Compound  Case  Functional  Remark  Size of the largest atomic moment that opposes the main one (in its PAW sphere) [μB]  Size of the largest atomic moment (in its PAW sphere) [μB]
one NH3 molecule on free-standing graphene with a six-atom hole (one ring)  dissociated and chemisorbed  rev-vdW-DF2 on r2SCAN+rVV10 geometries  one such state, which may not be the lowest  0.50  0.51